{"compound": "gas-phase reaction Pt(CH3)2(cod) + AlI3 → Pt(CH3)I(cod) + Al(CH3)I2", "system": "cod: 1,5-cyclooctadiene", "method": "ωB97X-D3(BJ)", "Pt-I distance (new bond, first product) [Å]": 2.58, "Mayer bond order of the first product's new platinum–iodine bond": 0.80, "q_Hirshfeld(Pt) in product 1 [e]": 0.35, "interatomic distance R(Al-C) of the newly created bond in the second product [Å]": 1.93, "BO_Mayer(Al–C) of the new bond in product 2": 1.14, "Hirshfeld charge on Al in the second product [e]": 0.44}